DFT results

Q: What does SCAN give for Ba2Ag4CuGe3 [P-4m2, #115] (remark: doubtful)?
A: The N(E) within ~0.2 eV of E_F is 0.398 states/eV per atom.

Task: estimate the BEEF-vdW result for Co4Pt5Ni [P2/m] (remark: doubtful: it includes the strain energy of another functional's geometry).
Answer: formation energy from the elements -0.1 eV atom⁻¹

Task: estimate the r2SCAN+rVV10 result for CrBrI2 [Amm2, #38] (remark: not the ground state; doubtful).
Answer: hole eff. mass (directional harmonic avg.) 1.219 m₀

Q: What does r2SCAN give for V2Ir5Mn [Amm2, #38] (cell parameters taken from Ta2Ir5Mn) (remark: doubtful)?
A: The ⟨d_NN⟩ is 2.719 Å and the average distance from the V site to its 12 nearest neighbors is 2.762 Å.

Q: What does PBEsol+SOC give for ZnS [P63/mmc]?
A: The calculated electronic band gap is 1.1 eV.
Experimentally, ZnS (sphalerite, F-43m) has a band gap of 3.6 eV (at Γ).

Q: What does mBEEF give for W [Pm-3n]?
A: The N(E) within ~0.2 eV of E_F is 0.294 states/eV per atom.

Q: What does rev-vdW-DF2 give for Cd3SiS2F6 [P-3m1, #164]?
A: The formation energy from the elements is -2.0 eV atom⁻¹.

Task: estimate the WC result for Sr4Rh2Au2CN [I4/mmm, #139].
Answer: formation energy from the elements -0.6 eV atom⁻¹